Computed values

| Crystal | Case | Method | Remark | Net s spin on the atom (in its PAW sphere) [electrons] | Net p spin on the atom (in its PAW sphere) [electrons] | Net d spin on the atom (in its PAW sphere) [electrons] |
|---|---|---|---|---|---|---|
| a-InGaZnO4 at a low density of 4.75 g/cm³ | In atom (neighbours O at 1.98, 2.03, 2.09 and 2.21 Å; nearest metal Zn at 2.91 Å; 2.33 Å from the defect) at an O vacancy (charge +1; the missing O was bonded to 2 In and 1 Ga; nearest metals Ga at 1.7 Å, In at 2.0 Å, In at 2.3 Å, Ga at 3.3 Å and Zn at 3.8 Å) | r2SCAN | a learned potential made the glass; this form is never the stable one in HSE06 | 0.002 | 0.000 | 0.003 |